Compound	Symmetry	Functional	Frequency of the lowest Γ-point optical mode (negative values denote imaginary frequencies) [cm⁻¹]
cubic Sc2IrCu	Fm-3m, No. 225	DFT-PBEsol	104.4
trigonal Ga4Al2NSb5	P3m1, No. 156	DFT-PBEsol	-91.46